Computed values

r2SCAN+rVV10 shifted to the HSE06 gap run on SrIn2P2 in P63/mmc finished: theoretical absorption onset energy minus bandgap = 0.29 eV, photon energy at which the direct absorption coefficient reaches 10 μm⁻¹ = 2.70 eV, direct absorption coefficient at 589 nm = 3.0 per μm, theoretical maximum power conversion efficiency of a 0.5 μm thick solar cell from direct absorption = 24.3 %
r2SCAN+U shifted to the HSE06 gap run on Cs2UI5Cl in I4mm finished: theoretical absorption onset energy minus bandgap = 0.10 eV, photon energy at which the direct absorption coefficient reaches 10 μm⁻¹ = 4.17 eV, direct absorption coefficient at 589 nm = 0.00 per μm, theoretical maximum power conversion efficiency of a 0.5 μm thick solar cell from direct absorption = 7.0 %
r2SCAN shifted to the HSE06 gap+SOC run on CaBi4S7 in Cm finished: theoretical absorption onset energy minus bandgap = 0.13 eV, photon energy at which the direct absorption coefficient reaches 10 μm⁻¹ = 1.86 eV, direct absorption coefficient at 589 nm = 14 per μm, theoretical maximum power conversion efficiency of a 0.5 μm thick solar cell from direct absorption = 27.3 %
r2SCAN shifted to the HSE06 gap run on Ca3ReH7 in P63/mmc finished: theoretical absorption onset energy minus bandgap = 0.28 eV, photon energy at which the direct absorption coefficient reaches 10 μm⁻¹ = 3.04 eV, direct absorption coefficient at 589 nm = 0.00 per μm, theoretical maximum power conversion efficiency of a 0.5 μm thick solar cell from direct absorption = 9.3 %
r2SCAN+U shifted to the HSE06 gap run on Tl2NiCo3F12 in C2/m finished: theoretical absorption onset energy minus bandgap = 0.78 eV, photon energy at which the direct absorption coefficient reaches 10 μm⁻¹ = 3.39 eV, direct absorption coefficient at 589 nm = 0.00 per μm, theoretical maximum power conversion efficiency of a 0.5 μm thick solar cell from direct absorption = 8.6 %
r2SCAN+U shifted to the HSE06 gap run on BeFe2PaO6 in P1 finished: theoretical absorption onset energy minus bandgap = 0.03 eV, photon energy at which the direct absorption coefficient reaches 10 μm⁻¹ = 3.45 eV, direct absorption coefficient at 589 nm = 2.2 per μm, theoretical maximum power conversion efficiency of a 0.5 μm thick solar cell from direct absorption = 17.1 %
r2SCAN+rVV10 shifted to the HSE06 gap run on Tl3La2ScS6 in C2/m finished: theoretical absorption onset energy minus bandgap = 0.87 eV, photon energy at which the direct absorption coefficient reaches 10 μm⁻¹ = 3.49 eV, direct absorption coefficient at 589 nm = 0.00 per μm, theoretical maximum power conversion efficiency of a 0.5 μm thick solar cell from direct absorption = 4.9 %
r2SCAN shifted to the HSE06 gap run on MgPa2S5 in Pbam finished: theoretical absorption onset energy minus bandgap = 0.00 eV, photon energy at which the direct absorption coefficient reaches 10 μm⁻¹ = 0.87 eV, direct absorption coefficient at 589 nm = 12 per μm, theoretical maximum power conversion efficiency of a 0.5 μm thick solar cell from direct absorption = 21.9 %
r2SCAN+rVV10 shifted to the HSE06 gap run on Na2AmCl6 in P42/mnm finished: theoretical absorption onset energy minus bandgap = 0.04 eV, photon energy at which the direct absorption coefficient reaches 10 μm⁻¹ = 2.56 eV, direct absorption coefficient at 589 nm = 2.4 per μm, theoretical maximum power conversion efficiency of a 0.5 μm thick solar cell from direct absorption = 21.5 %
r2SCAN+rVV10 shifted to the HSE06 gap run on francium oxide in R-3m finished: theoretical absorption onset energy minus bandgap = 0.66 eV, photon energy at which the direct absorption coefficient reaches 10 μm⁻¹ = 3.32 eV, direct absorption coefficient at 589 nm = 0.00 per μm, theoretical maximum power conversion efficiency of a 0.5 μm thick solar cell from direct absorption = 10.4 %
r2SCAN+U+rVV10 shifted to the HSE06 gap run on CuNiI4 in C2 finished: theoretical absorption onset energy minus bandgap = 0.12 eV, photon energy at which the direct absorption coefficient reaches 10 μm⁻¹ = 1.17 eV, direct absorption coefficient at 589 nm = 13 per μm, theoretical maximum power conversion efficiency of a 0.5 μm thick solar cell from direct absorption = 28.7 %
r2SCAN shifted to the HSE06 gap run on Tl2CaO4 in Cmcm finished: theoretical absorption onset energy minus bandgap = 0.98 eV, photon energy at which the direct absorption coefficient reaches 10 μm⁻¹ = 2.80 eV, direct absorption coefficient at 589 nm = 2.5 per μm, theoretical maximum power conversion efficiency of a 0.5 μm thick solar cell from direct absorption = 10.4 %
r2SCAN shifted to the HSE06 gap run on Sr3V2H2O5 in Immm finished: theoretical absorption onset energy minus bandgap = 0.61 eV, photon energy at which the direct absorption coefficient reaches 10 μm⁻¹ = 3.71 eV, direct absorption coefficient at 589 nm = 0.00 per μm, theoretical maximum power conversion efficiency of a 0.5 μm thick solar cell from direct absorption = 3.3 %
r2SCAN+rVV10 shifted to the HSE06 gap run on NbSeS in R3m finished: theoretical absorption onset energy minus bandgap = 0.10 eV, photon energy at which the direct absorption coefficient reaches 10 μm⁻¹ = 0.73 eV, direct absorption coefficient at 589 nm = 15 per μm, theoretical maximum power conversion efficiency of a 0.5 μm thick solar cell from direct absorption = 18.8 %
r2SCAN shifted to the HSE06 gap+SOC run on BiCuP2Se6 in R-3 finished: theoretical absorption onset energy minus bandgap = 0.22 eV, photon energy at which the direct absorption coefficient reaches 10 μm⁻¹ = 2.15 eV, direct absorption coefficient at 589 nm = 6.5 per μm, theoretical maximum power conversion efficiency of a 0.5 μm thick solar cell from direct absorption = 20.7 %
r2SCAN shifted to the HSE06 gap run on CmFeAsO in P4/nmm finished: theoretical absorption onset energy minus bandgap = 0.03 eV, photon energy at which the direct absorption coefficient reaches 10 μm⁻¹ = 1.69 eV, direct absorption coefficient at 589 nm = 13 per μm, theoretical maximum power conversion efficiency of a 0.5 μm thick solar cell from direct absorption = 30.8 %
r2SCAN+rVV10 shifted to the HSE06 gap run on Bi2ZnSe4 in C2/m finished: theoretical absorption onset energy minus bandgap = 0.19 eV, photon energy at which the direct absorption coefficient reaches 10 μm⁻¹ = 2.11 eV, direct absorption coefficient at 589 nm = 9.8 per μm, theoretical maximum power conversion efficiency of a 0.5 μm thick solar cell from direct absorption = 25.6 %
r2SCAN+rVV10 shifted to the HSE06 gap run on CdInPSe in R3m finished: theoretical absorption onset energy minus bandgap = 0.05 eV, photon energy at which the direct absorption coefficient reaches 10 μm⁻¹ = 2.60 eV, direct absorption coefficient at 589 nm = 5.7 per μm, theoretical maximum power conversion efficiency of a 0.5 μm thick solar cell from direct absorption = 31.2 %
r2SCAN+U shifted to the HSE06 gap run on BiNiAtO6 in P-31c finished: theoretical absorption onset energy minus bandgap = 0.19 eV, photon energy at which the direct absorption coefficient reaches 10 μm⁻¹ = 1.54 eV, direct absorption coefficient at 589 nm = 22 per μm, theoretical maximum power conversion efficiency of a 0.5 μm thick solar cell from direct absorption = 27.4 %
r2SCAN+rVV10 shifted to the HSE06 gap run on C17H15BrO3 in P-1 finished: theoretical absorption onset energy minus bandgap = 0.02 eV, photon energy at which the direct absorption coefficient reaches 10 μm⁻¹ = 2.57 eV, direct absorption coefficient at 589 nm = 0.00 per μm, theoretical maximum power conversion efficiency of a 0.5 μm thick solar cell from direct absorption = 9.0 %
r2SCAN+rVV10 shifted to the HSE06 gap run on Mn2PS6 in P-31m finished: theoretical absorption onset energy minus bandgap = 0.15 eV, photon energy at which the direct absorption coefficient reaches 10 μm⁻¹ = 0.55 eV, direct absorption coefficient at 589 nm = 36 per μm, theoretical maximum power conversion efficiency of a 0.5 μm thick solar cell from direct absorption = 1.8 %
r2SCAN+rVV10 shifted to the HSE06 gap run on SrCaMgSbAs in Cmc21 finished: theoretical absorption onset energy minus bandgap = 0.21 eV, photon energy at which the direct absorption coefficient reaches 10 μm⁻¹ = 2.61 eV, direct absorption coefficient at 589 nm = 3.3 per μm, theoretical maximum power conversion efficiency of a 0.5 μm thick solar cell from direct absorption = 23.5 %
r2SCAN+U shifted to the HSE06 gap run on Tl2CoGeO6 in R3 finished: theoretical absorption onset energy minus bandgap = 0.96 eV, photon energy at which the direct absorption coefficient reaches 10 μm⁻¹ = 2.83 eV, direct absorption coefficient at 589 nm = 1.4 per μm, theoretical maximum power conversion efficiency of a 0.5 μm thick solar cell from direct absorption = 13.2 %
r2SCAN shifted to the HSE06 gap run on SrSnB2S6 in R-3 finished: theoretical absorption onset energy minus bandgap = 0.15 eV, photon energy at which the direct absorption coefficient reaches 10 μm⁻¹ = 2.67 eV, direct absorption coefficient at 589 nm = 0.00 per μm, theoretical maximum power conversion efficiency of a 0.5 μm thick solar cell from direct absorption = 17.3 %